Calculated properties

dipotassium diselenide (space group P6̄2m), substitutional Rb impurity at the K site (site 1 of 2), 1 in 18 by MACE-MPA-0+D3(BJ) (machine-learned potential) → substitution energy 0.09 eV
Mg1 O3 V1 (space group #63), Cd-for-vanadium substitution (Cd_V), 1 out of 8 by HSE06 → average distance from the impurity site to its closest neighbour 2.055 Å, atomic volume change ΔΩ/Ω0 -2.550 %
GaAl7Sb8 (space group P3m1), Ti substituting for Al (site 3 of 7), 1 in 21 by PBEsol → total magnetic moment per cell 1 μ_B, largest atomic spin magnetic moment 0.838 μ_B
Ba1 Br4 H2 Sr1 (space group #6) by PBEsol → B0 21 GPa
C2 Cr1 Mo3 N2 (11-20) (space group #156), slab thickness = 7.0 Å by LDA (remark: doubtful) → vacuum work function 4.55 eV
Sr2Pt3AuSi4 (space group P-4m2), neutral Si vacancy (site 2 of 3), 40-atom cell by r²SCAN → average outward relaxation of the first-neighbor shell around the defect 0.111 Å, displacement d_max of the most displaced host atom 0.120 Å
Sc2Co3Al (space group P63/mmc), (10-10) surface, 8.7 Å film by r²SCAN (remark: doubtful) → net magnetization 0.55 μB per atom
Be1 Hg3 Te4 (space group #215) by PBEsol → formation energy -0.17 eV atom⁻¹
Mg1 S3 Sr2 (space group #164), neutral S vacancy defect (VS) (next to 3 Mg and 3 Sr), 24-atom supercell, referenced to the pure elements by MACE-MPA-0 (machine-learned potential) → formation enthalpy 4.22 eV
Rh3 Ti1 (space group #221), Bi-for-Ti substitution (BiTi), dopant: Bi, 25% by LDA → DOS within ~0.4 eV of EF 0.787 states/eV per atom
Bi1 Cr2 O8 W1 (space group #65) by PBEsol → unit cell dimension a 6.511 Å, b-axis length 6.626 Å, unit-cell parameter c 6.314 Å
Fe1 I1 O6 Sr1 (11-20) (space group #149), slab thickness = 7.8 Å by PBEsol (remark: not the ground state; doubtful: the cell isn't fully relaxed) → VBM depth below vacuum 5.69 eV
Fe3 Mn1 Ni2 (space group #99) by PBEsol → unit cell dimension a 2.821 Å, unit-cell parameter c 8.538 Å, mass density 8.303 g/cc, mean NN distance 2.431 Å, minimum atomic pair distance r_min 2.406 Å
La2Pt2Au (space group P4/mbm) by r²SCAN (remark: doubtful) → DOS within ~0.2 eV of EF 0.510 states/eV per atom
Cu1 Ga1 Ir1 Pd1 (1 1 0) (space group #216), slab thickness = 4.2 Å by HSE06 (remark: doubtful: it includes the strain energy of another functional's geometry) → specific surface energy 1.69 J m-2
Co4 Ir3 (space group #166) by SevenNet-l3i5 (machine-learned potential) → GH 125.9 GPa, Young's modulus (Voigt–Reuss–Hill average) 328.8 GPa, C11 567.7 GPa, C12 268.5 GPa, C13 125.4 GPa, C33 432.5 GPa
AuCrTe2 (space group R-3m), (11-20) surface, 9.9 Å film by r²SCAN → mean NN distance 2.611 Å, slab thickness d between the centres of the outermost atoms 7.995 Å, minimum atomic pair distance r_min 2.562 Å
Ba7F12Cl2 (space group P-6), Se substituting for Cl (18-fold site), 1 in 4 by r²SCAN → unit cell dimension a 10.64 Å, unit-cell parameter c 4.200 Å, average of the 18 shortest interatomic distances from the doping site 3.533 Å, atomic volume change ΔΩ/Ω0 0.951 %
WMo2CrN4 (space group P-6m2), neutral Mo vacancy, 32-atom cell by HSE06 → DOS within ~0.4 eV of EF 0.380 states/eV per atom
La2SiO5 (space group P21/c), Sr substituting for La (7-fold site), 1 in 8 by SevenNet-l3i5+D3(BJ) (machine-learned potential) → substitution energy 3.20 eV
ScTiAg4 (space group P4/mmm), (110) surface, 9.7 Å film by PBEsol+DMFT → largest lasting magnetic moment of any d shell in the paramagnetic regime 1.302 μ_B, instantaneous d-shell moment (maximum over sites) 2.005 μ_B
RuPt5Pd4 (space group P4/mmm) by PBEsol (remark: without LO-TO splitting) → highest-frequency Γ mode without LO–TO splitting 225 cm⁻¹
Ca1 Cu1 Mg1 (1 0 0) (space group #57), slab thickness = 11.4 Å by vdW-DF2 (remark: doubtful: it includes the strain energy of another functional's geometry) → specific surface energy 0.78 J m-2
Pb5 S1 Se2 Te2 (space group #71) by r²SCAN → electron effective mass 0.18 mₑ